First-principles data

| Compound | System | Method | Remark | Mean harmonic wavenumber weighted by IR intensity [1/cm] | Harmonic wavenumber ν̃ of the deuterated analogue (D instead of H) [1/cm] |
|---|---|---|---|---|---|
| pristine Ru(0001) | band of the antisymmetric deformation of CH3 bonded to C (8 modes per cell) at the reacting site after the step SiH3(NiPr2) → SiH3* + NiPr2*, 1.0 nm² cell | r2SCAN+rVV10 | such values missed their lab check in r2SCAN+rVV10; the product may have lower forms | 1460 | 1058 |